{"compound": "RhTeBr", "space_group": "P3m1", "system": "2D sheet, 2 layers", "method": "LDA", "remark": "doubtful", "CBM depth below vacuum [eV]": 4.10}
{"compound": "SrSiV2O8", "space_group": "P-3", "system": "(10-10) surface, 13.8 Å film", "method": "r2SCAN", "CBM depth below vacuum [eV]": 5.53}
{"compound": "HgLi2SiSe4(100) surface", "space_group": "I-42m", "system": "5.7 Å film", "method": "EV93", "CBM depth below vacuum [eV]": 3.51}
{"compound": "antifluorite K2Po(111) surface", "system": "9.6 Å film", "method": "r2SCAN+D4", "CBM depth below vacuum [eV]": 1.50}
{"compound": "InHgCuTe3(010) surface", "space_group": "Cm", "system": "8.9 Å film", "method": "HSE06", "CBM depth below vacuum [eV]": 3.77}
{"compound": "PbFCl-type HoSF(100) surface", "system": "7.5 Å film", "method": "PBEsol", "CBM depth below vacuum [eV]": 5.61}
{"compound": "B2NP(100) surface", "space_group": "Pmn21", "system": "7.2 Å film", "method": "HSE06", "CBM depth below vacuum [eV]": 3.70}
{"compound": "AgBSe2", "space_group": "P-1", "system": "2D sheet, 1 layer", "method": "v2-sregTM", "CBM depth below vacuum [eV]": 3.98}